Computed values

Crystal, Symmetry, Case, Functional, Result
trigonal InAlNSb, "P3m1, No. 156", -, LDA, DOS within ~0.2 eV of EF 0.230 states/eV per atom
trigonal CdZn₂SSe₂, "P3m1, No. 156", at 0.5 gigapascals, GW (G0W0 from PBE), calculated smallest direct gap 1.977 eV
monoclinic W₄SeTe₇, "Pm, No. 6", "+4.5% biaxial strain parallel to (001), zero out-of-plane strain", PBE+D3(BJ), DOS within ~0.4 eV of EF 0.347 states/eV per atom; E_strained − E_unstrained 55.23 meV atom⁻¹; mean in-plane stress (negative in compression) 7.332 GPa
orthorhombic AuHgSn₈, "C222, No. 21", -, SevenNet-l3i5 (machine-learned potential), ΔEf -0.01 eV per atom
ZrWSn2S8, C2/m, +2.25% shear strain between [010] and [001], r²SCAN, DOS within ~0.4 eV of EF 0.357 states/eV per atom; E_strained − E_unstrained 0.663 meV atom⁻¹; shear stress component 0.402 GPa
In3GaTe4, P3m1, -, PET-OMAD-S+D3(BJ) (machine-learned potential), GH 15.43 GPa; Young's modulus (Voigt–Reuss–Hill average) 39.63 GPa; elastic stiffness coefficient c11 56.57 GPa; elastic stiffness coefficient c12 21.73 GPa; elastic stiffness coefficient c13 15.65 GPa; elastic stiffness coefficient c33 56.23 GPa
orthorhombic Ca₂InCrO₅, "Ima2, No. 46", -, PBE+U, ΔEf -2.50 eV per atom
Hg3SSe2, I-4m2, -, PBE, elastic stiffness coefficient c44 20.90 GPa; Voigt-Reuss-Hill Poisson ratio ν_VRH 0.359; polycrystalline P-wave velocity 2.937 km s⁻¹; aggregate shear-wave velocity VS 1.375 km s⁻¹; Debye temperature from elastic constants 148.8 K